First-principles data

Compound	Space group	Method	Debye temperature derived from elastic moduli [K]
monoclinic Hf₂Se₃	C2/m	r²SCAN	265.7
cubic SnAu	Pm3̄m	PET-OMat-S (machine-learned potential)	60.96
monoclinic Pd₂Al	C2/m	GGA-PBEsol	348.6
monoclinic ordered Pd₂Al₁.₅Ga₁.₅	Pc	PET-OMAD-S (machine-learned potential)	354.5